MnCoCuSe3 [P21/m] / r²SCAN+rVV10 / field gradient Vzz (Cu) 1.54 ×10²¹ V/m² / field gradient's asymmetry (Cu) 0.88 / quadrupole coupling size (Cu) 8.20 MHz / highest NQR line (Cu) 4.60 MHz / field gradient Vzz (Co) 5.09 ×10²¹ V/m² / field gradient's asymmetry (Co) 0.33
La7GeN5 [Cmcm] / r2SCAN / field gradient Vzz (Ge) 5.33 ×10²¹ V/m² / field gradient's asymmetry (Ge) 0.43 / quadrupole coupling size (Ge) 25.3 MHz / highest NQR line (Ge) 4.14 MHz